Computed values

- amorphous Ta64Si19Ti17 oxide: r2SCAN with HSE06's shift (remark: a learned potential made the glass) computed E<sub>g</sub> (Tauc) 4.58 eV, n(633 nm) 2.011
- amorphous Sb46Se33Te21: r2SCAN with HSE06's shift (remark: a learned potential made the glass; this method failed a lab check: Tauc gap, between like materials) computed E<sub>g</sub> (Tauc) 0.852 eV
- a-Si<sub>0.49</sub>Hf<sub>0.31</sub>Al<sub>0.2</sub>O<sub>1.267</sub>N<sub>0.422</sub>: r2SCAN with HSE06's shift (remark: a learned potential made the glass) computed E<sub>g</sub> (Tauc) 4.59 eV, n(633 nm) 1.879
- amorphous 72.6HfO<sub>2</sub>-20.4La<sub>2</sub>O<sub>3</sub>-7Y<sub>2</sub>O<sub>3</sub> (mol%): r2SCAN with HSE06's shift (remark: a learned potential made the glass) computed E<sub>g</sub> (Tauc) 5.43 eV, n(633 nm) 2.066
- a-Hf<sub>0.65</sub>Al<sub>0.35</sub>O<sub>0.912</sub>N<sub>0.608</sub>: r2SCAN with HSE06's shift (remark: a learned potential made the glass) computed E<sub>g</sub> (Tauc) 3.67 eV, n(633 nm) 2.243
- a-Ge<sub>37</sub>Se<sub>50</sub>Te<sub>13</sub>: r2SCAN with HSE06's shift (remark: a learned potential made the glass; this method failed a lab check: Tauc gap, between like materials) computed E<sub>g</sub> (Tauc) 1.06 eV
- amorphous 92.5SiO<sub>2</sub>-7.5B<sub>2</sub>O<sub>3</sub> (mol%): r2SCAN with HSE06's shift (remark: a learned potential made the glass) computed E<sub>g</sub> (Tauc) 8.40 eV, n(633 nm) 1.460
- amorphous Al56Y25Hf13Ta6 oxide: r2SCAN with HSE06's shift (remark: a learned potential made the glass) computed E<sub>g</sub> (Tauc) 5.30 eV, n(633 nm) 1.860
- amorphous 32.8La<sub>2</sub>O<sub>3</sub>-27.7Al<sub>2</sub>O<sub>3</sub>-31.9TiO<sub>2</sub>-7.6Y<sub>2</sub>O<sub>3</sub> (mol%): r2SCAN with HSE06's shift (remark: a learned potential made the glass) computed E<sub>g</sub> (Tauc) 4.74 eV, n(633 nm) 1.983
- a-Al<sub>0.37</sub>La<sub>0.33</sub>Hf<sub>0.3</sub>O<sub>0.708</sub>N<sub>0.628</sub>: r2SCAN with HSE06's shift (remark: a learned potential made the glass) computed E<sub>g</sub> (Tauc) 3.51 eV, n(633 nm) 2.232
- a-Si<sub>21</sub>Sb<sub>13</sub>Te<sub>66</sub>: r2SCAN with HSE06's shift (remark: a learned potential made the glass; this method failed a lab check: Tauc gap, between like materials) computed E<sub>g</sub> (Tauc) 0.998 eV
- a-Si<sub>0.9</sub>B<sub>0.1</sub>O<sub>0.134</sub>N<sub>1.21</sub>: r2SCAN with HSE06's shift (remark: a learned potential made the glass) computed E<sub>g</sub> (Tauc) 4.54 eV, n(633 nm) 1.978